Formula, Symmetry, System, Theory, Result, experiment
ScCrO3 (scandium chromite), "R3c, no. 161", -, DFT-HSE06, computed smallest valence-to-conduction band separation at the same k-point 4.62 eV, -
chalcopyrite lithium selenoindate, -, -, DFT-HSE06, computed VBM–CBM gap 2.58 eV, LiInSe2 (Pna21): band gap 2.83 eV (298 K)
BaIn2Bi, Cmcm, -, r²SCAN+rVV10, incompressibility 32 GPa, -
Sc4LiO5, "I4/m, no. 87", -, r²SCAN+rVV10, formation energy per atom -3.24 eV atom⁻¹, -
YTaB4, P6/mmm, -, DFT-r2SCAN, formation energy per atom -0.79 eV atom⁻¹, -
Mg6Li, "P6_3/m, no. 176", spin-orbit: if heavy, anisotropic Eliashberg theory in r²SCAN, "anisotropic Eliashberg Tc with the r2SCAN functional (incl. SOC correction, if any) 0.0 K", -
Li2TeCl6, "P-31m, no. 162", -, r²SCAN+rVV10, electron DOS mass 2.41 m_e; DOS effective mass md* for holes 1.80 m_e; minimum CB to CB+1 separation ΔE_min around the CBM 0.00 eV; electron effective mass in the lightest direction 0.60 m_e; m*e along the heaviest axis 1.09 m_e; abs(Ec↑ − Ec↓) 0.00 eV, -
chrysoberyl (beryllium aluminium oxide), -, -, DFT-r2SCAN, "largest eigenvalue of κ_lat (r2SCAN, phonon BTE, T = 300 K) 34.45 W/mK", -
BiTl2Au, "Cmcm, no. 63", -, r²SCAN+rVV10, mass density 12.53 g/cc; energy above the convex hull of competing phases 60 meV/atom; cohesive energy 2.74 eV atom⁻¹; electronic DOS g(EF) 0.44 per eV per atom, -
chalcopyrite silver selenogallate, -, -, r²SCAN+rVV10, "κ_lat along the a axis at 300 K from the phonon Boltzmann equation in r2SCAN 0.71 W/mK; r2SCAN lattice thermal conductivity κL in the b direction at 300 K from the phonon Boltzmann equation 0.71 W/mK; r2SCAN BTE lattice thermal conductivity along c at 300 K 0.62 W/mK; r2SCAN BTE mean free path Λ50 at 50% thermal conductivity accumulation at 300 K 4.2 nm; r2SCAN-BTE orientationally averaged lattice thermal conductivity at 300 K in the isotopically pure limit 0.69 W/mK; four-phonon contribution to the total scattering rate of heat-carrying phonons at 300 K (BTE, r2SCAN) 34.4 %", "thermal conductivity 1.1 W/(m K) (single crystal, in the basal plane), thermal conductivity 1 W/(m K) (single crystal, along c)"
Ti5Bi4Sr2O18, "P1, no. 1", -, r²SCAN+rVV10, net spin moment 0.00 μ_B/atom, -
MoTaTe4, "Pmn2_1, no. 31", -, "phonons alone in PBEsol, at 300 K, with spin-orbit coupling", "phonon contribution to the electrical resistivity at 300 K, including spin-orbit effects 70.70 μΩ·cm; electron mean free path at 300 K including spin-orbit coupling 5.6 nm", -
β-hafnium oxyphosphate, -, -, DFT-r2SCAN, net spin moment 0.00 μ_B/atom, -
Pt2La5, "C2/c, no. 15", -, DFT-r2SCAN, formation energy per atom -0.79 eV atom⁻¹, -
HgMg3Te4, "P-43m, no. 215", -, r²SCAN0, static dielectric constant 9.3, -
SnAl2O4, "Ama2, no. 40", -, DFT-r2SCAN, computed smallest valence-to-conduction band separation at the same k-point 4.07 eV, -